Computed values

| Formula | Space group | System | Functional | Result |
|---|---|---|---|---|
| Sr2CdSb2 | Cmc21, orthorhombic | in the Ba2CdSb2 lattice | DFT-HSE06 | calculated direct gap E_g,dir 0.968 eV |
| strontium iodide (SrI2) | R-3m, rhombohedral | - | DFT (LDA) | calculated direct gap E_g,dir 3.645 eV |
| C18H14O2Se2 | P-1, triclinic | - | r2SCAN+D3(BJ) | calculated direct gap E_g,dir 1.108 eV |
| AlIn2GaP3Sb | Pm, monoclinic | +0.8% biaxial strain parallel to (001) | DFT-HSE06 | calculated direct gap E_g,dir 1.096 eV; elastic strain energy 1.499 meV per atom; direction-averaged in-plane stress σ_ip (positive for tension) 1.186 GPa |
| HfZr2S3Se3 | Cm | +0.8% biaxial strain in the (001) plane | HSE06+D3(BJ) | calculated direct gap E_g,dir 1.650 eV |
| KLuTe4 | P4/nbm, tetragonal | - | r2SCANh | calculated direct gap E_g,dir 1.610 eV |
| Pb5BeS3Se3 | P3m1, trigonal | in the Hg5BeS3Se3 lattice | DFT-r2SCAN | calculated direct gap E_g,dir 0.677 eV |
| CsHgGaF6 | P312, trigonal | - | DFT-HSE06 | calculated direct gap E_g,dir 5.181 eV |